{"compound": "full-Heusler Rh2MnSb", "space_group": "Fm-3m", "method": "optB86b-vdW", "density of states within about 0.2 eV of the Fermi energy [states/eV per atom]": 1.014, "average Fermi velocity [10⁵ m/s]": 2.931, "spin polarization near EF [%]": -37.23, "largest local magnetic moment (spin contribution) [Bohr magnetons]": 3.751}
{"compound": "Ag-Au-Sn compound AgAuSn8", "space_group": "C222", "system": "-2% isotropic strain within the (100) plane", "method": "GGA-PBEsol", "density of states within about 0.2 eV of the Fermi energy [states/eV per atom]": 0.469, "mean in-plane normal stress in the tension-positive convention [GPa]": -1.730}
{"compound": "Pt-Rh-Al compound PtRhAl2", "space_group": "I-4m2", "system": "with the lattice vectors of PtNiAl2", "method": "vdW-DF", "density of states within about 0.2 eV of the Fermi energy [states/eV per atom]": 0.441, "average Fermi velocity [10⁵ m/s]": 5.779}
{"compound": "Ba-Au-Zn compound BaAuZn3", "space_group": "I4mm", "method": "r²SCAN", "density of states within about 0.2 eV of the Fermi energy [states/eV per atom]": 0.559, "direction-averaged Drude plasma frequency [eV]": 4.551, "intraband plasma frequency ωp (E ∥ ab) [eV]": 4.902, "Drude ħω_p (c-axis component) [eV]": 3.751, "mean ρ0 × λ over crystal directions [10⁻¹⁶ Ω m²]": 15.56, "resistivity–mean free path product in the basal plane [10⁻¹⁶ Ω m²]": 13.13}